Simulation summary

Ag$_6$Al(0001) in R$\bar{3}$, no. 148, 7.0 Å thin film by MVS (remark: doubtful) → average DOS within approximately ±0.2 eV of the Fermi level 0.336 states/eV per atom
Sc$_2$NiIn$_2$Sn$_4$ in Cmmm, no. 65 by r2SCAN meta-GGA → average DOS within approximately ±0.2 eV of the Fermi level 0.504 states/eV per atom
BiTeSe$_4$ in P2/m, no. 10, two-dimensional structure, 1-layer by r2SCAN meta-GGA → average DOS within approximately ±0.2 eV of the Fermi level 0.538 states/eV per atom
TiCo5 in Cmmm by DFT (PBEsol) → average DOS within approximately ±0.2 eV of the Fermi level 0.967 states/eV per atom, spin polarisation of the electronic states near the Fermi level -45.36 %, modulus of rigidity (Hill average) 104.9 GPa, Hill-averaged Young's modulus 271.9 GPa, max. atomic spin moment m$_s$ 1.354 μB, Poisson's ratio from the Hill-averaged bulk and shear moduli 0.296